DFT results

Task: estimate the DFT-r2SCAN result for a (0 0 1)-oriented surface of β-RuP$_{4}$ in P$\bar{1}$, triclinic (18.6-Å-thick slab).
Answer: CBM depth below vacuum 4.62 eV